the first-order saddle point on the gas-phase protolysis pathway from SiBr3I + HI to SiBr2I2 + HBr (reaction path with 2S+1 = 1) was studied in ωB97X-D3(BJ), where its length of the Si-Br bond being cleaved equals 2.47 Å, its order of the breaking silicon-bromine bond from Mayer analysis equals 0.71, its length of the H-I bond being cleaved equals 2.05 Å, its order of the breaking hydrogen-iodine bond from Mayer analysis equals 0.32, its r(Si–I) for the bond being formed equals 2.71 Å and its Mayer bond order of the developing silicon–iodine bond equals 0.74.